compound  space group  system  functional  result
C<sub>2</sub>H<sub>6</sub>K<sub>3</sub>O<sub>8</sub>P(010)  #2  outermost layer O, subsurface K  r²SCAN+rVV10  offset of occupied surface levels above the VB edge 0.69 eV; scalar surface stress ½ Tr f (positive if tensile) 0.3 N/m
Ba3GdInS6  R-3c  (10-11) surface, ending in half a plane of In over S  r²SCAN+rVV10  offset of occupied surface levels above the VB edge 0.89 eV; unoccupied surface-state position below the conduction band edge 0.77 eV; scalar surface stress ½ Tr f (positive if tensile) 0.3 N/m
Ba<sub>2</sub>Sc<sub>2</sub>(B<sub>2</sub>O<sub>5</sub>)(BO<sub>3</sub>)<sub>2</sub>(101)  #15  outermost layer a half-occupied layer of ScO<sub>2</sub>, subsurface BO  DFT-r2SCAN  offset of occupied surface levels above the VB edge 0.59 eV; scalar surface stress ½ Tr f (positive if tensile) 0.9 N/m
α-hafnium oxide phosphate(20-1)  #12  outermost layer O, subsurface O and P  DFT-r2SCAN  offset of occupied surface levels above the VB edge 0.56 eV; scalar surface stress ½ Tr f (positive if tensile) 1.6 N/m
NiMn(SeO<sub>4</sub>)<sub>2</sub>(10-12)  #164  outermost layer O, subsurface 2 O  r²SCAN+U  offset of occupied surface levels above the VB edge 0.67 eV; unoccupied surface-state position below the conduction band edge 0.15 eV; scalar surface stress ½ Tr f (positive if tensile) 1.1 N/m
delta′-SrSiO3  P21/c  (100) surface, ending in O over O and Si  DFT-r2SCAN  offset of occupied surface levels above the VB edge 0.52 eV; unoccupied surface-state position below the conduction band edge 0.41 eV; scalar surface stress ½ Tr f (positive if tensile) -0.4 N/m
y-yttrium disilicate(011)  -  outermost layer O, subsurface O  DFT-r2SCAN  offset of occupied surface levels above the VB edge 0.72 eV; unoccupied surface-state position below the conduction band edge 0.60 eV; scalar surface stress ½ Tr f (positive if tensile) 0.2 N/m
tolovkite (IrSbS)  -  (110) surface plane, outermost layer S, subsurface Ir  DFT-r2SCAN  offset of occupied surface levels above the VB edge 0.35 eV; unoccupied surface-state position below the conduction band edge 1.09 eV; scalar surface stress ½ Tr f (positive if tensile) 1.0 N/m
thortveitite-type indium germanate(110)  -  outermost layer 2 O, subsurface In  DFT-r2SCAN  offset of occupied surface levels above the VB edge 0.27 eV; scalar surface stress ½ Tr f (positive if tensile) 3.2 N/m
CoSbS (cobalt antimony sulfide)  #198  (100) surface plane, outermost layer SbS, subsurface Co  DFT-r2SCAN  offset of occupied surface levels above the VB edge 0.20 eV; unoccupied surface-state position below the conduction band edge 0.12 eV; scalar surface stress ½ Tr f (positive if tensile) 0.0 N/m
AlTaO<sub>4</sub> (aluminum tantalate)  #12  (010) surface plane, outermost layer AlTaO<sub>4</sub>, subsurface AlTaO<sub>4</sub>  DFT-r2SCAN  offset of occupied surface levels above the VB edge 0.54 eV; unoccupied surface-state position below the conduction band edge 0.23 eV; scalar surface stress ½ Tr f (positive if tensile) 1.4 N/m
tetragonal strontium zirconate(101)  #140  outermost layer a half-occupied layer of SrO, subsurface O  DFT-r2SCAN  offset of occupied surface levels above the VB edge 0.45 eV; scalar surface stress ½ Tr f (positive if tensile) -0.5 N/m